First-principles data

(001) Pd2InSb surface (P21/c), slab thickness = 12.3 Å / hybrid DFT (HSE06) / density of states within about 0.2 eV of the Fermi level: 0.294 states/eV per atom
(100) Nb3WMo2 surface (Cmmm), slab thickness = 9.0 Å / HSEsol / density of states within about 0.2 eV of the Fermi level: 0.685 states/eV per atom
(100) LaAg2Si2 surface (I4/mmm), slab thickness = 4.3 Å / hybrid DFT (HSE06) / density of states within about 0.2 eV of the Fermi level: 0.364 states/eV per atom
(11-20) Co2AgCu surface (R3m), slab thickness = 5.2 Å / HSE12s / density of states within about 0.2 eV of the Fermi level: 0.251 states/eV per atom / spin polarisation near the Fermi level: -3.72 % / largest spin moment on one atom: 2.476 μB